Simulation summary

optB88-vdW run on Ga2SeS (space group #187) finished: formation energy from the elements = -0.67 eV per atom
DFT-PBEsol run on Cd2Zn8S8TeSe (space group #6) finished: formation energy from the elements = -0.68 eV per atom